Computed values

| Crystal | System | Theory | Remark | Electron affinity (EA) [eV] |
|---|---|---|---|---|
| Mo₂S₃Te | isolated sheet | DFT (PBEsol) | - | 3.90 |
| tungsten telluride | isolated sheet | DFT (r2SCAN) | - | 3.75 |
| CuInP2Se6 | sheet, -1% uniaxial strain along a shortest lattice vector | DFT (PBEsol) | - | 4.41 |
| boron nitride | isolated sheet | MS2 | - | 0.97 |
| gold monochloride | isolated sheet, with the lattice vectors of AuBr | hybrid DFT (HSE06) | - | 3.12 |
| PbZnO₂ | isolated sheet | DFT (PBEsol) | doubtful | 2.21 |
| germanium monoselenide | isolated sheet | DFT (PBEsol) | - | 3.44 |
| magnesium dichloride | isolated sheet | HSE06@PBE | - | 1.71 |
| GaIn₃Se₄ | isolated sheet, strained +4% along both in-plane axes | DFT (PBE) | - | 4.73 |
| HfSSe | isolated sheet, strained +1% along both in-plane axes | DFT (PBEsol) | doubtful | 4.98 |
| Mo₂S₃Se | isolated sheet | DFT (PBEsol) | doubtful | 3.84 |
| arsenic | isolated sheet, +3% in-plane uniaxial strain perpendicular to the shortest lattice vector, other dimensions fixed | revTPSS | - | 3.73 |
| PtSnSe₄ | isolated sheet, -1.2% in-plane uniaxial strain perpendicular to the shortest lattice vector | DFT (LDA) | - | 4.85 |
| NbTaIn₂P₄I₄ | isolated sheet, with the lattice vectors of In₂TaNbP₄Br₄ | HSE06@PBE | doubtful | 4.89 |
| Sc₂SnSe₂Te₂ | isolated sheet | rVV10 | doubtful | 5.12 |
| In₂Hg₂O₅ | isolated sheet | DFT (PBE) | - | 7.34 |
| GST-124 | isolated sheet | vdW-DF2 | doubtful | 5.36 |
| Cd₂SSe | isolated sheet | DFT (r2SCAN) | - | 4.29 |
| SnGeO₄ | isolated sheet | DFT (PBE) | doubtful | 5.60 |
| Sn3PbO4 | sheet, -1.6% uniaxial strain in its plane, at right angles to a shortest lattice vector | optB86b-vdW | doubtful | 2.87 |
| NaSbSeTe | isolated sheet | RPBE | - | 4.24 |
| As2Sb2S3Te3 | sheet | HSEsol | doubtful | 4.53 |
| WSeTe | sheet, +2% biaxial strain in its plane | HSE06@PBE | doubtful | 3.22 |
| W₃S₅Se | isolated sheet | hybrid DFT (HSE06) | doubtful | 3.38 |